{"compound": "a-InGaZnO4 at a low density of 4.75 g/cm³", "system": "Zn atom (bonded to 5 O at 1.98 to 2.22 Å), sample 6, generated by quenching, no defect introduced", "method": "HSE06 on r2SCAN geometries", "remark": "such values missed their lab check; a learned potential made the glass", "⁶⁷Zn NMR quadrupolar coupling parameter C_Q [MHz]": 17.5}
{"compound": "amorphous In-Ga-Zn oxide (In:Ga:Zn = 4:2:3)", "system": "Zn atom (bonded to 4 O; 3.67 Å from the defect) at an O vacancy (charge 0; the missing O was bonded to 3 In and 1 Zn; nearest metals In at 1.9 Å, In at 2.2 Å, Zn at 2.3 Å, In at 2.3 Å and Zn at 3.2 Å)", "method": "HSE06 on r2SCAN geometries", "remark": "such values missed their lab check; a learned potential made the glass; it may ionize in a larger cell", "⁶⁷Zn NMR quadrupolar coupling parameter C_Q [MHz]": 16.1}
{"compound": "amorphous 1:2:1 indium-gallium-zinc oxide", "system": "Zn atom (bonded to 4 O at 1.87 to 2.26 Å), sample 4, generated by quenching, no defect introduced", "method": "r²SCAN", "remark": "such values missed their lab check; a learned potential made the glass", "⁶⁷Zn NMR quadrupolar coupling parameter C_Q [MHz]": 39.6, "electric-field-gradient (EFG) asymmetry η": 0.69}
{"compound": "amorphous 1:1:2 indium-gallium-zinc oxide", "system": "Zn atom (bonded to 4 O; 3.99 Å from the defect) at an O vacancy (charge +2; the missing O was bonded to 1 In, 1 Ga and 2 Zn; nearest metals Zn at 1.8 Å, In at 2.3 Å, Zn at 2.5 Å, Zn at 3.0 Å and Ga at 3.1 Å)", "method": "LAK on r2SCAN geometries", "remark": "such values missed their lab check; a learned potential made the glass; includes a lasting rearrangement of the glass", "⁶⁷Zn NMR quadrupolar coupling parameter C_Q [MHz]": 19.4}
{"compound": "amorphous 1:1:4 indium-gallium-zinc oxide", "system": "Zn atom (bonded to 3 O; to 4 O without the defect; 1.77 Å from the defect) at an O vacancy (charge 0; the missing O was bonded to 1 In, 1 Ga and 1 Zn; nearest metals In at 1.1 Å, Zn at 1.8 Å, Ga at 2.9 Å, Zn at 3.1 Å and Zn at 3.3 Å)", "method": "LAK on r2SCAN geometries", "remark": "such values missed their lab check; a learned potential made the glass", "⁶⁷Zn NMR quadrupolar coupling parameter C_Q [MHz]": 21.9}
{"compound": "amorphous 1:3:6 indium-gallium-zinc oxide", "system": "Zn atom (bonded to 5 O; 2.75 Å from the defect) at interstitial H (charge -1; as a hydroxyl; nearest metals Ga at 2.4 Å, Zn at 2.5 Å, Zn at 2.6 Å, Zn at 2.7 Å and Ga at 2.9 Å)", "method": "LAK on r2SCAN geometries", "remark": "such values missed their lab check; a learned potential made the glass; metals trap two of the electrons, and in HSE06 such forms are almost never as stable as charge +1; includes a lasting rearrangement of the glass", "⁶⁷Zn NMR quadrupolar coupling parameter C_Q [MHz]": 10.4}